{"compound": "SrMg₃In", "space_group": "R3m, rhombohedral", "method": "r2SCAN", "D_calc [g/cm³]": 3.33, "E_hull (compound itself excluded from the hull) [meV per atom]": 71, "cohesive energy per atom [eV per atom]": 2.05, "N(EF) [per eV per atom]": 0.54}
{"compound": "BaSiBi", "space_group": "P-1, triclinic", "method": "r2SCAN", "D_calc [g/cm³]": 5.79, "E_hull (compound itself excluded from the hull) [meV per atom]": 190, "cohesive energy per atom [eV per atom]": 3.53, "N(EF) [per eV per atom]": 0.25}
{"compound": "ScRhB", "space_group": "P2/m, monoclinic", "method": "r2SCAN", "D_calc [g/cm³]": 6.81, "E_hull (compound itself excluded from the hull) [meV per atom]": 89, "cohesive energy per atom [eV per atom]": 6.07, "N(EF) [per eV per atom]": 0.29}
{"compound": "AuVSe₃", "space_group": "C2/m, monoclinic", "method": "r2SCAN+rVV10", "D_calc [g/cm³]": 7.09, "E_hull (compound itself excluded from the hull) [meV per atom]": 62, "cohesive energy per atom [eV per atom]": 3.86, "N(EF) [per eV per atom]": 0.21}
{"compound": "spinel ZnSc₂O₄", "method": "r2SCAN", "D_calc [g/cm³]": 4.38, "cohesive energy per atom [eV per atom]": 6.17}
{"compound": "cobalt monocarbide", "space_group": "Cmcm, orthorhombic", "method": "r2SCAN+rVV10", "D_calc [g/cm³]": 7.20, "E_hull (compound itself excluded from the hull) [meV per atom]": 671, "cohesive energy per atom [eV per atom]": 5.68, "N(EF) [per eV per atom]": 0.37}
{"compound": "Cr₄VWS₁₂", "space_group": "Amm2, orthorhombic", "method": "r2SCAN", "D_calc [g/cm³]": 4.18, "E_hull (compound itself excluded from the hull) [meV per atom]": 137, "cohesive energy per atom [eV per atom]": 4.22, "N(EF) [per eV per atom]": 0.18}
{"compound": "Ca₂OClF", "space_group": "I-4m2, tetragonal", "method": "r2SCAN", "D_calc [g/cm³]": 2.68, "E_hull (compound itself excluded from the hull) [meV per atom]": 160, "cohesive energy per atom [eV per atom]": 5.08}
{"compound": "Y₂Ni₂Te₃O₁₂", "space_group": "C2/m, monoclinic", "method": "r2SCAN+U", "D_calc [g/cm³]": 5.33, "E_hull (compound itself excluded from the hull) [meV per atom]": 229}
{"compound": "Bi2CdHfS6", "space_group": "Pbcn", "system": "no spin", "method": "r2SCAN+rVV10", "D_calc [g/cm³]": 6.47, "cohesive energy per atom [eV per atom]": 4.05}
{"compound": "RuAl₂Si", "space_group": "P2₁/c, monoclinic", "method": "r2SCAN", "D_calc [g/cm³]": 5.31, "E_hull (compound itself excluded from the hull) [meV per atom]": 205, "cohesive energy per atom [eV per atom]": 4.91, "N(EF) [per eV per atom]": 0.24}
{"compound": "Cr₂ReO₆", "space_group": "P4₂/mnm, tetragonal", "method": "r2SCAN+U", "D_calc [g/cm³]": 6.94, "E_hull (compound itself excluded from the hull) [meV per atom]": 11}
{"compound": "Zr₃O₂", "space_group": "R-3c, rhombohedral", "method": "r2SCAN", "D_calc [g/cm³]": 7.06, "E_hull (compound itself excluded from the hull) [meV per atom]": 64, "cohesive energy per atom [eV per atom]": 6.84, "N(EF) [per eV per atom]": 0.16}
{"compound": "SrCe₅Ni₃", "space_group": "P2₁/m, monoclinic", "method": "r2SCAN", "D_calc [g/cm³]": 7.23, "E_hull (compound itself excluded from the hull) [meV per atom]": 75, "cohesive energy per atom [eV per atom]": 4.14, "N(EF) [per eV per atom]": 0.34}
{"compound": "Mg2Sc2Te5", "space_group": "Cm", "method": "r2SCAN+rVV10", "D_calc [g/cm³]": 4.83, "cohesive energy per atom [eV per atom]": 3.96}
{"compound": "GaNbO₂", "space_group": "P2₁/m, monoclinic", "method": "r2SCAN", "D_calc [g/cm³]": 5.99, "E_hull (compound itself excluded from the hull) [meV per atom]": 211, "cohesive energy per atom [eV per atom]": 5.63, "N(EF) [per eV per atom]": 0.26}
{"compound": "CuZr₂MoN₄", "space_group": "P321, trigonal", "method": "r2SCAN", "D_calc [g/cm³]": 6.44, "E_hull (compound itself excluded from the hull) [meV per atom]": 217, "cohesive energy per atom [eV per atom]": 6.01, "N(EF) [per eV per atom]": 0.22}
{"compound": "ZnHfRuO₆", "space_group": "Pbcn, orthorhombic", "method": "r2SCAN+rVV10", "D_calc [g/cm³]": 7.36, "E_hull (compound itself excluded from the hull) [meV per atom]": 122, "cohesive energy per atom [eV per atom]": 5.55, "N(EF) [per eV per atom]": 0.28}
{"compound": "BiCrGeO₅", "space_group": "C2/c, monoclinic", "method": "r2SCAN+U+rVV10", "D_calc [g/cm³]": 7.07, "E_hull (compound itself excluded from the hull) [meV per atom]": 34}
{"compound": "Y2Cu3As4", "space_group": "Cmcm", "method": "r2SCAN+rVV10", "D_calc [g/cm³]": 6.96, "E_hull (compound itself excluded from the hull) [meV per atom]": 26, "cohesive energy per atom [eV per atom]": 4.53, "N(EF) [per eV per atom]": 0.24}
{"compound": "KNa₄PI₂", "space_group": "R-3m, rhombohedral", "method": "r2SCAN", "D_calc [g/cm³]": 2.51, "cohesive energy per atom [eV per atom]": 2.39}
{"compound": "RbAgF₄", "space_group": "I4/mcm, tetragonal", "method": "r2SCAN", "D_calc [g/cm³]": 4.08, "cohesive energy per atom [eV per atom]": 3.08}
{"compound": "Ti₅Co₂Pd₁₃", "space_group": "C2/m, monoclinic", "method": "r2SCAN", "D_calc [g/cm³]": 10.02, "E_hull (compound itself excluded from the hull) [meV per atom]": 38, "cohesive energy per atom [eV per atom]": 4.87, "N(EF) [per eV per atom]": 0.36}
{"compound": "SrNi5", "space_group": "Pnma", "method": "r2SCAN", "D_calc [g/cm³]": 7.02, "E_hull (compound itself excluded from the hull) [meV per atom]": 51, "cohesive energy per atom [eV per atom]": 4.15, "N(EF) [per eV per atom]": 0.93}
{"compound": "LuVO3", "space_group": "Pnma", "method": "r2SCAN", "D_calc [g/cm³]": 8.36, "E_hull (compound itself excluded from the hull) [meV per atom]": -13, "cohesive energy per atom [eV per atom]": 6.77}
{"compound": "MgTaN₂", "space_group": "R-3m, rhombohedral", "method": "r2SCAN", "D_calc [g/cm³]": 9.34, "E_hull (compound itself excluded from the hull) [meV per atom]": 95, "cohesive energy per atom [eV per atom]": 6.08, "N(EF) [per eV per atom]": 0.25}
{"compound": "CrRuTe₃", "space_group": "Pm, monoclinic", "method": "r2SCAN+rVV10", "D_calc [g/cm³]": 7.68, "E_hull (compound itself excluded from the hull) [meV per atom]": 60, "cohesive energy per atom [eV per atom]": 3.95, "N(EF) [per eV per atom]": 0.23}
{"compound": "RuPd₃P₅", "space_group": "Pc, monoclinic", "method": "r2SCAN+rVV10", "D_calc [g/cm³]": 6.82, "E_hull (compound itself excluded from the hull) [meV per atom]": 76, "cohesive energy per atom [eV per atom]": 4.69, "N(EF) [per eV per atom]": 0.20}
{"compound": "BiGaTiS₅", "space_group": "P2₁2₁2₁, orthorhombic", "method": "r2SCAN+rVV10", "D_calc [g/cm³]": 4.65, "E_hull (compound itself excluded from the hull) [meV per atom]": 57, "cohesive energy per atom [eV per atom]": 4.14}
{"compound": "Sc₃Zr₃Si₂P₄S₂₄Cl", "space_group": "P1, triclinic", "method": "r2SCAN", "D_calc [g/cm³]": 2.54, "E_hull (compound itself excluded from the hull) [meV per atom]": 25, "cohesive energy per atom [eV per atom]": 4.49}
{"compound": "Mn₃Ni₂₄Si₅", "space_group": "Pm-3m, cubic", "method": "r2SCAN", "D_calc [g/cm³]": 8.32, "E_hull (compound itself excluded from the hull) [meV per atom]": 32, "cohesive energy per atom [eV per atom]": 4.84, "N(EF) [per eV per atom]": 0.62}
{"compound": "Fe₃Ga₃Ge₄", "space_group": "Im-3m, cubic", "method": "r2SCAN", "D_calc [g/cm³]": 7.27, "E_hull (compound itself excluded from the hull) [meV per atom]": 145, "cohesive energy per atom [eV per atom]": 3.73, "N(EF) [per eV per atom]": 0.23}